First-principles data

crystal & symmetry & case & method & remark & result \\
\hline
alpha-GaN & - & scandium–manganese defect pair (ScGa–MnGa), charge +2, spin 1, about Cs symmetry, nucleus: Ga with 4 N at 1.92 to 2.04 Å, 3.2 Å from the atom with the most spin, mean of 2 alike & PBEsol on HSE06 geometries & - & ⁶⁹Ga quadrupole coupling constant 27.0 MHz; integrated spin magnetization in the atom's Voronoi volume 0.009 electrons \\
β-Ga2O3 & C2/m & Li on Ga's site next to interstitial H, charge 0, spin 1/2, on the Ga site with 4 O at a mean 1.84 Å, about C1 symmetry, nucleus: Ga with 4 O at 1.82 to 1.89 Å, 1.89 Å from the atom with the most spin & PBEsol on HSE06 geometries & the sign means little, as η is near 1 & ⁶⁹Ga quadrupole coupling constant -19.3 MHz \\